bare Ru(0001) versus hydroxylated hexagonal La2O3(0001), with 10.0 OH per nm², initial uptake of tricarbonyl(trimethylenemethane)ruthenium with no inhibitor, precursor at 10 Pa
functional: transition-state theory on r2SCAN+rVV10 (no better than guessing on published processes)
remark: this method missed its lab check on sticking probabilities; first steps on ideal surfaces, not a film's selectivity; the limits are for a further step that takes 1 s or no time; the slab has a lower form; this approach missed its lab check on selectivity; uptake on Ru(0001) may be too high
lower limit of log10 of the uptake-rate ratio Ru(0001)/La2O3 at 250 °C: 4.2
lower limit of log10 of the uptake-rate ratio Ru(0001)/La2O3 at 350 °C: 4.4
upper limit of log10 of the uptake rate on Ru(0001) over that on La2O3 at 250 °C: 7.4
upper limit of log10 of the uptake rate on Ru(0001) over that on La2O3 at 350 °C: 9.3

clean Ru(0001) surface, inhibitor layer of octylphosphonic acid (bound by OctPO3H2 → PC8H18O3* + ½ H2), supercell area 1.57 nm², surface density 0.6 molecules per nm²
functional: r2SCAN+rVV10
mean O-Ru bond length to the surface: 2.12 angstrom
mean net Bader charge of the largest adsorbed fragment per molecule: -0.63 e
μ_cell(inhibited) − μ_cell(uninhibited), positive for the positive end outward: 0.84 e Å

bare cubic TaN(100), distorted, reaction Hf(OiPr)4 → C12H27HfO4* + H* (by C-H scission, with the H going to the surface's N; Hf(OiPr)4 = tetraisopropoxohafnium), surface cell area 1.54 nm²
functional: rev-vdW-DF2//r2SCAN+rVV10
remark: r2SCAN+rVV10 missed its lab check on barriers; a structure isn't fully relaxed; its electronic state is in doubt; the ideal slab's distortion is peculiar to this cell
transition-state energy relative to the adsorbed state: 1.34 eV
transition-state energy relative to the separated reactants: -2.74 eV

pristine Si–Co–Si trilayer-terminated CoSi2(111), reaction C4H9S* → C4H9* + S* at a full inhibitor layer of butanethiol (bound by BuSH → C4H9S* + H*; 3.6 per nm²), surface cell area 1.10 nm²
functional: transition-state theory on optB88-vdW//r2SCAN+rVV10
remark: r2SCAN+rVV10 missed its lab check on layers' densities and losses; with estimated vibrations
Arrhenius parameter E_a for the forward rate constant at 250 °C: 1.31 eV
log10 k_fwd (k_fwd in s⁻¹) at 250 °C: 1.0

TiN(100) (clean surface), reaction Ir(acac)3 → IrC5H7O2* + C5H7O2* + C5H7O2* (in which further bonds part too; Ir(acac)3 = tris(acetylacetonato)iridium), lateral cell area 1.78 nm², under 10 Pa of gas
functional: transition-state theory on optB88-vdW//r2SCAN+rVV10
remark: r2SCAN+rVV10 missed its lab check on sticking probabilities; a structure isn't fully relaxed
log10 of the reaction probability at 250 °C: 0.0

amorphous SiO2 with 4.1 OH/nm², tetrakis(dimethylamido)hafnium adsorbed on a full inhibitor layer of octylphosphonic acid (bound by OctPO3H2 + OH* → PC8H18O3* + H2O; 4.1 per nm²), lateral cell area 1.45 nm², under 10 Pa of gas
functional: transition-state theory on ωB97M-V//r2SCAN+rVV10
remark: not checked against measurements; one patch of a glass that a learned potential made; the slab has a lower form; with estimated vibrations
log10(θ) at adsorption-desorption equilibrium for the intact molecule, 250 °C, reactions ignored: -6.9

Si0.5Ge0.5(100)-(2×1) with the dangling bond of each dimer atom saturated by one H, reaction Si-H* + MoO2Cl2 → Si-(MoO2Cl2·H)*, lateral cell area 1.22 nm², under 10 Pa of gas
functional: transition-state theory on HSE06-D3(BJ)//r2SCAN+rVV10
remark: r2SCAN+rVV10 missed its lab check on sticking probabilities; one random arrangement of the alloy; the product can fall back, so it assumes a further step that takes 1 s; with estimated vibrations
log10(r_net / s⁻¹) per site at 150 °C, competing reactions neglected: -3.9
log10(r_net / s⁻¹) per site at 250 °C, competing reactions neglected: -5.8
log10(r_net / s⁻¹) per site at 350 °C, competing reactions neglected: -7.0
log10(r_net / s⁻¹) per site at 450 °C, competing reactions neglected: -7.9

Si(100)-(2×1) with H-Si-Si-H surface dimers (one H per dimer atom), reaction Si-H* + MoOCl4 → Si-(MoOCl4·H)*, lateral cell area 1.18 nm², under 10 Pa of gas
functional: transition-state theory on HSE06-D3(BJ)//r2SCAN+rVV10
remark: r2SCAN+rVV10 missed its lab check on sticking probabilities; a higher saddle may lie on the way; an electron probably moves on adsorption; its electronic state is in doubt; with estimated vibrations
decadic logarithm of the rate coefficient in s⁻¹ for reaction out of the adsorbed state at 250 °C: 6.5

clean Cu(111) surface, reaction [C4H3S]* + Ru(tmm)(CO)3 → [C4H3S]Ru(tmm)(CO)2* + CO (Ru(tmm)(CO)3 = tricarbonyl(trimethylenemethane)ruthenium) at a full inhibitor layer of thiophene (bound by thiophene → C4H3S* + ½ H2; 4.7 per nm²), lateral cell area 1.48 nm², under 10 Pa of gas
functional: transition-state theory on rev-vdW-DF2//r2SCAN+rVV10
remark: not checked against measurements; a higher saddle may lie on the way; from a constrained structure, not a true saddle; other bonds change too; the constraint may raise the top; with estimated vibrations
log10(r_net / s⁻¹) per site at 150 °C, competing reactions neglected: -23.6
log10(r_net / s⁻¹) per site at 250 °C, competing reactions neglected: -19.3
log10(r_net / s⁻¹) per site at 350 °C, competing reactions neglected: -16.3

W native oxide, modeled as a-WO3 with 4.1 OH/nm², reaction C5H13O3Si* + H2O → C5H14O3Si + OH* at a full inhibitor layer of trimethoxy(propyl)silane (bound by Si(nPr)(OMe)3 + H* → SiC5H13O2* + CH4O; 2.0 per nm²), surface cell area 1.46 nm²
functional: r2SCAN+rVV10
remark: one patch of a glass that a learned potential made
Bader charge of the reacting W atom at the transition state: 3.16 e
Bader charge of the reacting H atom at the transition state: 0.64 e

amorphous Si3N4 with 4.3 NH2 and 4.3 NH per nm², carrying the product of N-H* + Ru(acac)2(CO)2 → N-Ru(acac)(CO)2* + Hacac, reaction Ru(acac)(CO)2* + H2 → RuH(CO)2* + Hacac, 2.33 nm² cell, gas at 10 Pa
functional: transition-state theory on ωB97M-V//r2SCAN+rVV10
remark: not checked against measurements; its edge-sharing tetrahedra may be unusually reactive; one patch of a glass that a learned potential made; the precursor's own reaction is doubtful; the slab has a lower form
Arrhenius E_a of the reaction from the adsorbed state at 250 °C: 1.21 eV
decadic logarithm of the rate coefficient in s⁻¹ for reaction out of the adsorbed state at 250 °C: 0.9
log10 of the back-reaction rate constant in s⁻¹ at 250 °C: 6.4
log10 of the reaction probability at 250 °C: -9.5

bare W(110), tetrakis(dimethylamido)hafnium adsorbed on a full inhibitor layer of benzoic acid (bound by PhCOOH → C7H5O2* + ½ H2; 2.0 per nm²), 1.48 nm² cell, gas at 10 Pa
functional: transition-state theory on r2SCAN+rVV10
remark: not checked against measurements; with estimated vibrations
log10(θ) at adsorption-desorption equilibrium for the intact molecule, 250 °C, reactions ignored: -7.4

bare Co(0001), reaction MoCl5 → MoCl4* + Cl* at a full inhibitor layer of butanethiol (bound by BuSH → C4H9S* + ½ H2; 6.1 per nm²), 1.47 nm² cell
functional: rev-vdW-DF2//r2SCAN+rVV10
remark: not checked against measurements; a surface atom is drawn up, over an unknown barrier; from a constrained structure, not a true saddle; the adsorbed precursor is ionized, so this holds only at about one per cell
transition-state energy relative to the adsorbed state: 3.35 eV

amorphous Al2O3 with 7.2 OH per nm², reaction O-H* + WOCl4 → O-WOCl3* + HCl at a full inhibitor layer of (dimethylamino)trimethylsilane (bound by SiMe3(NMe2) + H* → SiC3H9* + C2H7N; 2.7 per nm²), less one molecule per cell,, 1.11 nm² cell
functional: ωB97M-V//r2SCAN+rVV10
remark: not checked against measurements; one patch of a glass that a learned potential made; the slab has a lower form
transition-state energy relative to the separated reactants: -0.82 eV
transition-state energy relative to the adsorbed state: 0.62 eV
shift of the transition-state energy by the inhibitor, inhibited less uninhibited surface, each at its best site: 0.54 eV
reaction energy from the separated reactants to the adsorbed products: -1.61 eV
net reaction energy with reactants and products at infinite separation: -1.37 eV

clean TiN(100) vs. a-SiO2 with 4.1 OH/nm², initial uptake of bis(N,N'-diisopropylacetamidinato)manganese with no inhibitor, P_prec = 10 Pa
functional: transition-state theory on r2SCAN+rVV10 (no better than guessing on published processes)
remark: this method missed its lab check on sticking probabilities; first steps on ideal surfaces, not a film's selectivity; one patch of a glass that a learned potential made; the limits are for a further step that takes 1 s or no time; the slab has a lower form; this approach missed its lab check on selectivity; uptake on SiO2 may be too high; uptake on TiN(100) may be too high
lower limit of the base-10 logarithm of the rate of uptake on TiN(100) relative to that on SiO2 at 350 °C: -1.9
upper limit of log10 of the uptake rate on TiN(100) over that on SiO2 at 350 °C: 0.0

rutile SnO2(110) with 4.7 nm⁻² terminal OH and 4.7 nm⁻² bridging OH, bis(ethylcyclopentadienyl)ruthenium adsorbed on a full inhibitor layer of (dimethylamino)trimethylsilane (bound by SiMe3(NMe2) + H* → SiC3H9* + C2H7N; 2.3 per nm²), less one molecule per cell,, surface cell area 1.29 nm²
functional: transition-state theory on rev-vdW-DF2//r2SCAN+rVV10
remark: not checked against measurements; sensitive to the slab's thickness; with estimated vibrations
E_a(molecular desorption, 250 °C) in the Arrhenius rate law: 0.80 eV
common logarithm of k_des in s⁻¹ for the molecularly adsorbed species leaving intact at 150 °C: 8.7
common logarithm of k_des in s⁻¹ for the molecularly adsorbed species leaving intact at 250 °C: 10.5
common logarithm of k_des in s⁻¹ for the molecularly adsorbed species leaving intact at 350 °C: 11.8